First-principles data

triclinic C14H28Cu2O20 in P-1, triclinic, (011) surface plane, H (out of H3O2) termination above a half-occupied layer of O, 2 H (out of H4O), H, H2O (out of H4O), a half-occupied layer of O, CuO, O, H, H2O2 (out of H3O2) and H by r²SCAN+rVV10 → E_surf 0.24 J m⁻²
orthorhombic NiNdGe3 in Cmmm, orthorhombic, (131) surface plane, NiGe3 termination above 2 Nd by r²SCAN → E_surf 1.07 J m⁻²
Sr2Sb2O2S3 in C2/m, (001) surface, ending in half a plane of S over Sb by r²SCAN → E_surf 0.29 J m⁻²
tetragonal Bi2ZnBa in I4/mmm, tetragonal, (103) surface plane, a half-occupied layer of Bi termination above Ba by r²SCAN+rVV10 → E_surf 0.58 J m⁻²